Computed values

Compound & System & Functional & Remark & Al 2p binding-energy shift from the defect-free crystal in the initial-state approximation (average of 2 atoms 2.7 Å from the defect center) [eV] & Aluminum 2p initial-state chemical shift in binding energy, referenced to the perfect lattice and averaged over the 2 atoms in the lower-valued of 2 distinct sets lying 3.4 Å from the centre of the defect [eV] & Initial-state Al 2p core-level binding energy shift relative to the pristine crystal for an atom 3.4 Å from the defect center (higher value of 2 inequivalent site types at that distance) [eV] & Al 2p binding-energy shift from the defect-free crystal in the initial-state approximation (average of 2 atoms 4.0 Å from the defect center) [eV] & Al 2p binding-energy shift from the defect-free crystal in the initial-state approximation (average of 2 atoms 4.2 Å from the defect center) [eV] \\
\hline
w-aluminum nitride & Vac_Al-Hf_Al complex, in the q = -2 charge state & r2SCAN & such values missed their lab check, which had only other elements & -1.03 & -1.35 & -0.59 & -1.38 & -1.33 \\